HISS predicts that a complex of a vacancy on the nitrogen sublattice and a phosphorus-for-silicon substitution in beta-silicon nitride [P6₃/m] (N site surrounded by 3 Si atoms averaging 1.74 Å away, m_tot(q = -2) = 0 μB, m_tot(q = -3) = 1 μB) (remark: a lower electronic state was found; it has rearranged away from the named sites; such barriers missed their lab check, and real ones can be far lower) has a ΔEb for electron capture, q = -2 (classical, from potential energy curves along the configuration coordinate) of 0.05 eV and an electron capture barrier from Marcus theory (initial charge state -2) of 0.03 eV.
r2SCAN gives a complex of a vacancy on the arsenic sublattice and an oxygen-for-arsenic substitution in gallium arsenide (N↑ − N↓ equivalent to 0 μB at q = 0 and 1 μB at q = -1) (remark: one charge is never the lowest (negative U); the same atoms are lower as another defect; such barriers missed their lab check, and real ones can be far lower) a ΔEb for electron capture, q = 0 (classical, from potential energy curves along the configuration coordinate) of 0.06 eV, an electron capture barrier from Marcus theory (initial charge state 0) of 0.06 eV and a Marcus barrier height for hole trapping at the defect with charge -1 of 0.30 eV.
r2SCAN gives a lanthanum-for-zirconium substitution in monoclinic zirconia (N↑ − N↓ equivalent to 1 μB at q = 0 and 0 μB at q = -1) (remark: the same atoms are lower as another defect; such barriers missed their lab check, and real ones can be far lower) a ΔEb for electron capture, q = 0 (classical, from potential energy curves along the configuration coordinate) of 1.06 eV.
HSE06 gives Pt on Si's site next to Se on Si's site in diamond cubic Si [Fd-3m] (net spin 1 μB at charge +1 and 2 μB at charge 0) (remark: the spin is unsure; from an extrapolated curve; such barriers missed their lab check, and real ones can be far lower) a ΔEb for electron capture, q = +1 (classical, from potential energy curves along the configuration coordinate) of 0.21 eV and a classical thermal barrier for hole capture from the 1D configuration-coordinate model, starting charge state 0 of 0.62 eV.